Calculated properties

Co-Pd-Ni compound CoPdNi in No. 107, (1 0 0) slab, slab thickness = 6.6 Å; DFT (PBE); work function 4.45 eV
alpha-Bi2Pd(0 0 1) surface in No. 12, slab thickness = 11.2 Å; DFT-LDA; work function 4.42 eV
LaSbTe(0 0 1) surface in No. 129, slab thickness = 9.4 Å; DFT (PBEsol) (remark: doubtful); work function 5.20 eV
lanthanum iron silicide LaFeSi, (100) film, approximately 8 Å thick, indexed in the ordered unit cell, with Ce on the outermost La sites; PW91; work function 3.51 eV